Calculated properties

- AlVO4 (space group F-43m): PBEsol+U (remark: doubtful) hole mass (harmonic mean over directions) 1.800 m_e
- CsAs (space group Cmcm): HSE03 (remark: doubtful) mean Fermi velocity 4.202 10⁵ m/s
- trigonal TiTa2Nb3N6 (space group P3m1, no. 156): WC density of states within about 0.4 eV of the Fermi level 0.306 states/eV per atom
- cubic LiHfPtAl (space group F-43m, no. 216): PBEsol hole mass (harmonic mean over directions) 0.750 m_e, shear modulus (Hill average) 83.38 GPa, Young's modulus (Hill average) 210.2 GPa, elastic constant C11 216.7 GPa, elastic constant C12 111.2 GPa
- tetragonal LiFeBr4 (space group I-4, no. 82), same cell size and shape as LiFeCl4: r2SCAN largest spin moment on one atom 3.841 μB
- fluorite-type strontium chloride: rev-vdW-DF2 (remark: without LO-TO splitting) highest zone-center phonon 185 cm⁻¹
- rhombohedral InGa5Sb6 (space group R3, no. 146), -2% isotropic strain within the (0001) plane: PET-OMAD-S (machine-learned potential) energy relative to the unstrained cell 7.804 meV/atom, mean in-plane stress, positive in tension -2.187 GPa
- rhombohedral ordered Sn0.875Si0.125 (space group R3m, no. 160), +1.5% biaxial strain in (11-20), no Poisson relaxation: r2SCAN lowest optical phonon at the zone centre (negative if imaginary) 32.09 cm⁻¹
- SnPbSi2O8 (space group Cmm2): HSE06 calculated smallest direct gap 2.789 eV, hole mass (harmonic mean over directions) 1.623 m_e, shear modulus (Hill average) 122.6 GPa, Young's modulus (Hill average) 311.6 GPa, Poisson's ratio (Hill average) 0.271, longitudinal speed of sound in a polycrystal 7.481 km/s
- monoclinic SnO2 (stannic oxide) (space group C2/m, no. 12): PBEsol (remark: without LO-TO splitting) highest zone-center phonon 724 cm⁻¹; vs measured: SnO2 (rutile, P42/mnm): highest zone-centre phonon 782 cm⁻¹ (single crystal, B2g)
- In (space group Cmcm): PBEsol (remark: doubtful) mean Fermi velocity 13.30 10⁵ m/s, energy relative to the I4/mmm structure 4.63 meV/atom
- orthorhombic Y2InGaN4 (space group Amm2, no. 38): PBEsol (remark: doubtful) mean electronic relative permittivity 7.342, long-wavelength refractive index (mean over directions) 2.710